Simulation summary

crystal & symmetry & theory & result & lab value \\
\hline
AgSbO$_{3}$ (silver antimonate) & No. 2 & r2SCAN & density 6.64 g/cm³; cohesive energy 3.89 eV/atom & - \\
YNbPd$_{2}$Se$_{5}$ & No. 25 & r²SCAN+rVV10 & formation energy -1.01 eV/atom & - \\
Bi2Cu2O5 & Pbcn & r²SCAN+rVV10 & largest atomic moment 0.57 μB; magnetisation 0.00 T; lead of parallel spins over the best other order -76 meV per magnetic atom & - \\
HfSnWSe$_{6}$ & No. 2 & r²SCAN+rVV10 & density 7.22 g/cm³; energy above competing phases 53 meV/atom; cohesive energy 4.68 eV/atom & - \\
SrSn2Sb2As4 & P-3m1 & PBEsol & volume 26.1 Å³/atom & - \\
GeSiN$_{2}$S & No. 14 & r²SCAN+rVV10 & density 3.71 g/cm³; energy above competing phases 61 meV/atom; cohesive energy 5.05 eV/atom & - \\
inverse spinel copper(II) ferrite & No. 74 & r²SCAN+U & formation energy -1.42 eV/atom & CuFe2O4 (phase not stated): formation enthalpy = -231.35 kcal/mol (298 K) \\
CaNi$_{2}$ & No. 191 & r2SCAN & bulk modulus 81 GPa & - \\